ferroelectric orthorhombic hafnia, interstitial hydrogen atom, in the growth that favours it most / r²SCAN with HSE06 band edges / E_form at the VBM (q = +1) -1.76 eV / E_form at the VBM (q = -1) 6.04 eV
delafossite copper gallium oxide(11-20), top layer CuGaO2, then CuGaO2 / r2SCAN meta-GGA / shift of the outer Cu atoms toward the vacuum, relative to the slab midplane -0.09 angstrom / shift of the outer Ga atoms toward the vacuum, relative to the slab midplane -0.19 angstrom / shift of the outer O atoms toward the vacuum, relative to the slab midplane 0.03 angstrom
gold tin phosphide Au3SnP7 in P21/m, (010) face, top layer Au, then 2 P / r2SCAN meta-GGA / electron work function 5.5 eV
ilmenite magnesium metastannate, electron trapped by its own lattice distortion / r2SCAN meta-GGA (remark: no self-trapped carrier was found) / polaron self-trapping energy 0.00 eV